Compound	Symmetry	Theory	Remark	V/N [Å³ per atom]
AlInGa2PSb3	Pm	LDA	-	27.2
monoclinic intermetallic Zr4Zn2In5	P2/m	SOGGA11	-	22.0
cubic V6TeSe	Pm-3	PET-OMat-S (machine-learned potential)	-	14.0
Pb4STe3	C2/m	PBEsol	-	31.3
monoclinic intermetallic Zr2CoGa	P21/m	PBEsol	-	17.5
orthorhombic iridium indium oxide IrIn2O6	Pnnm	MACE-MPA-0 (machine-learned potential)	-	13.8
monoclinic SrFeO2Cl	C2/m	r2SCAN	not the ground state	18.1
orthorhombic intermetallic MnFe2Co3	Cmmm	MEAM (force field)	-	11.4
B2 PtAl	Pm-3m	SOGGA	-	14.2
monoclinic intermetallic NiPtBi3	P21/m	MACE-MPA-0 (machine-learned potential)	-	24.1
cubic potassium chromium hydride K3CrH6	Fm-3m	HSE06	-	15.4
triclinic ZnAl2SeTe3	P1	HSE06	-	29.3
Ti12ZnSn3	Im-3m	MACE-MPA-0 (machine-learned potential)	-	17.5
hexagonal intermetallic Pt3Al2	P63/mmc	r2SCAN	-	16.5
monoclinic cesium vanadium selenide CsVSe2	C2/c	SevenNet-l3i5 (machine-learned potential)	-	35.3
Cs2Mg2KTlTe4	Cm	PET-OMAD-S (machine-learned potential)	-	40.3